Computed values

Task: estimate the HSE06 result for SnBi4O7 in P-3m1 (remark: doubtful: it includes the strain energy of another functional's geometry).
Answer: formation energy from the elements -0.75 eV atom⁻¹

Q: What does rVV10 give for Ti$_2$TaSn in Fm$\bar{3}$m, no. 225?
A: The formation energy from the elements is -0.16 eV atom⁻¹.

Task: estimate the PBEsol+DMFT result for B1 CrC (under biaxial strain of +1.6% in the (110) plane, other dimensions fixed).
Answer: maximum long-time d-shell magnetic moment in the paramagnetic phase 0.819 μ_B, maximum instantaneous local moment of a d shell 2.068 μ_B and quasiparticle mass enhancement 1.893

Task: estimate the MACE-MPA-0 (machine-learned potential) result for Hf$_3$AuAl$_3$Si$_2$ in P$\bar{6}$2m, no. 189.
Answer: lowest optical phonon frequency at Γ (imaginary shown as negative) 71.05 cm-1

Task: estimate the r2SCAN+rVV10 result for Mn$_2$Fe$_2$Ni in I4mm, no. 107 (under uniaxial strain of +1% in the [001] direction).
Answer: DOS within ~0.2 eV of E$_F$ 0.597 states/eV per atom, electron spin polarization in an energy window around E$_F$ -52.14 % and max. atomic spin moment m$_s$ 3.846 μ_B

Task: estimate the LDA result for α-PbO2-type GeO2 in Pbcn (+3% shear strain between [010] and [100]).
Answer: calculated E$_{gap}$ 1.82 eV
Experiment gives unstrained GeO2 (rutile, P42/mnm) an optical gap of 5.35 eV (direct-allowed transition).

Q: What does HSE06 give for LiAgIn$_2$Se$_4$ in I$\bar{4}$, no. 82?
A: The highest Γ-point phonon frequency of the simulation cell is 314.3 cm-1.

Q: What does HSE06+D3(BJ) give for ordered Zr$_{0.75}$Ti$_{0.25}$Te$_2$ in R$\bar{3}$m, no. 166?
A: The calculated E$_{gap}$ is 0.00 eV.